We ran LDA on F substituting for O (site 2 of 3) in CsTaP2O8 (space group C2/m) (1 in 24) (remark: doubtful: it includes the strain energy of another functional's geometry) and found that its energy of substitution is 1.12 eV.
When chlorine-site selenium (site 1 of 2) in Na2PbMnCl6 (space group R3) (sublattice concentration 1/24) is calculated with r2SCAN, the length of lattice vector a is 6.932 angstrom, the lattice constant c is 18.68 angstrom, the average distance from the dopant site to its 4 nearest neighbors is 2.795 angstrom and the volume change per atom is 0.202 %.
When Cr9Li2Si16 (space group P1) (far configuration) is calculated with r²SCAN+rVV10 (remark: doubtful: it includes the strain energy of another functional's geometry), the E_int of the pair (< 0 for attraction) is 0.159 eV.
When the (111) surface of CdO (space group Pm-3n) (5.4 Å film) is calculated with PBEsol, the VBM depth below vacuum is 5.87 eV.
When NaScS2 (space group R-3m) is calculated with HSE06, the length of lattice vector a is 3.755 angstrom, the lattice constant c is 19.77 angstrom, the mass per unit volume is 2.724 g cm⁻³, the ⟨dNN⟩ is 2.661 angstrom and the min. internuclear distance is 2.593 angstrom. Experiment gives NaScS2 (R-3m) a = 3.751, c = 19.744 Å (α-NaFeO2 type).
When the KFeCl4 (001) surface (space group P21/c) (4.9 Å slab) is calculated with LDA, the maximum site-projected spin moment is 3.849 μ_B.
When TaW3Mo4 (space group P2/m) is calculated with HSE06, the computed bandgap is 0.00 eV.
We ran LDA on the ScCuSSe (110) surface (space group C2/m) (10.7 Å slab) and found that its computed smallest valence-to-conduction band gap at the same k-point is 1.314 eV.
When Rb2CuAuCl2Br4 (space group I4/mmm) is calculated with HSE06, the length of lattice vector a is 7.642 angstrom, the lattice constant c is 10.92 angstrom, the mass per unit volume is 4.280 g cm⁻³, the ⟨dNN⟩ is 2.644 angstrom and the average nearest-neighbor distance around Rb (CN = 12) is 3.854 angstrom.
We ran PBEsol on the Y2PdAs2 (10-10) surface (space group P63mc) (3.7 Å slab) and found that its surface energy per unit area is 1.46 J/m2.
When bismuth-site germanium in BiAlO3 (space group P4mm) (sublattice concentration 1/8) is calculated with r2SCAN, the total magnetization of the cell is 1 μ_B and the maximum site-projected spin moment is 0.216 μ_B.
We ran r2SCAN on Mn2FeSn (space group F-43m) and found that its density of electronic states g(E) within roughly 0.4 eV on either side of the Fermi level is 0.906 states/eV per atom, its spin polarization near the Fermi level is -55.76 % and its maximum site-projected spin moment is 3.667 μ_B.
We ran r2SCAN on molybdenum-site lead in Hf2MoPd (space group P4/mmm) (sublattice concentration 1/8) and found that its density of electronic states g(E) within roughly 0.4 eV on either side of the Fermi level is 0.653 states/eV per atom.
We ran PBEsol on the SrAgBi (110) surface (space group F-43m) (12.5 Å slab) and found that its surface energy per unit area is 0.62 J/m2.
We ran r2SCAN on a neutral tellurium-on-chromium antisite defect in SnCr2Te4 (space group I41/amd) (cell size N_atoms = 28) and found that its average outward relaxation of the first-neighbor shell around the defect is 0.239 angstrom and its displacement d_max of the most displaced host atom is 0.838 angstrom.
We ran PBEsol on a neutral titanium vacancy (site 1 of 3) in TaTi5O12 (space group C2/m) (36-atom simulation cell, with respect to the elemental phases) and found that its formation energy is 9.80 eV.
When a (100)-oriented film of Sr2NiO3Cl (thickness ~8 Å, Co replacing the outermost Ni atoms) is calculated with HSE06 (remark: doubtful), the computed bandgap is 1.06 eV.
When the Ag2Cu3F8 (110) surface (space group C2/m) (10.2 Å slab) is calculated with r2SCAN, the magnetic moment per atom is 0.23 μ_B/atom.
We ran PBEsol on the CaBiS2Cl (100) surface (space group C2/m) (6.6 Å slab) and found that its E_vac − E_CBM is 3.95 eV.
We ran vdW-DF2 on MgCdZn2Te4 (space group P3m1) and found that its electron band mass is 0.08 m0.
When phosphorus-site tellurium in chalcopyrite CdSiP2 (sublattice concentration 1/16) is calculated with PBEsol, the energy of substitution is 1.40 eV.
When Y5Sc3As7P (space group R3m) is calculated with LDA (remark: doubtful: it includes the strain energy of another functional's geometry), the E_mix (ref. Y5Sc3As8 and Y5Sc3P8, both R-3m) is 4.883 meV per atom.
We ran r²SCAN-L on a neutral zinc vacancy in BaCaZn2Ga2 (space group P-3m1) (24-atom simulation cell, with respect to the elemental phases) (remark: doubtful: it includes the strain energy of another functional's geometry) and found that its formation energy is 1.15 eV.
When magnesium-site beryllium in cubic Mg3N2 (sublattice concentration 1/24) is calculated with r2SCAN (remark: doubtful: the result may have an error that comes from the set-up or the analysis), the average distance from the dopant site to its 4 nearest neighbors is 1.978 angstrom.
We ran r2SCAN on Ca2RhPt3Si4 (space group P-4m2) and found that its length of lattice vector a is 4.104 angstrom and its lattice constant c is 10.11 angstrom.
When GeSi7 (space group I-42m) is calculated with PBEsol, the computed widest band gap in the vicinity of the Fermi level is 0.382 eV and the computed gap between the highest occupied and lowest unoccupied levels is 0.382 eV.
We ran HSE06 on the (110) surface of Sr3BeN2O (space group P4/mmm) (13.2 Å film) and found that its computed smallest valence-to-conduction band gap at the same k-point is 1.852 eV.
When a neutral antimony-on-gallium antisite defect (site 1 of 3) in In3Ga3As4Sb2 (space group Pmm2) (24-atom simulation cell, with respect to the elemental phases) is calculated with r2SCAN, the formation energy is 2.06 eV.
We ran r2SCAN on Cs4N6BrCl (space group Cmmm) and found that its E_mix (ref. Cs2N3Br and Cs2N3Cl, both P4/mbm) is 1.642 meV per atom.
We ran AM05 on a neutral gold-on-silver antisite defect in La3Au2Ag3 (space group P-62m) (24-atom simulation cell, with respect to the elemental phases) (remark: doubtful: it includes the strain energy of another functional's geometry) and found that its formation energy is -0.73 eV.
When ScCu9Al2 (space group C2/m) is calculated with r²SCAN+D3(BJ)-ATM, the density of electronic states g(E) within roughly 0.4 eV on either side of the Fermi level is 0.447 states/eV per atom.
We ran r2SCAN on the (010) surface of HfNbTi2O8 (space group Cmmm) (10.0 Å film) and found that its magnetic moment per atom is 0.08 μ_B/atom.